Simulation summary

FeCo₂Ni (space group P3m1) by MEAM (force field) => elastic tensor component C44 67.99 GPa, VRH Poisson's ratio 0.324
Pt₄NiAg (space group P4/mmm) by EAM (force field) => elastic tensor component C44 66.01 GPa, VRH Poisson's ratio 0.373, longitudinal wave speed c_L in a polycrystal 3.843 km s⁻¹, transverse wave speed c_T in a polycrystalline solid 1.728 km s⁻¹, elastic-constant Debye temperature T_D 238.5 K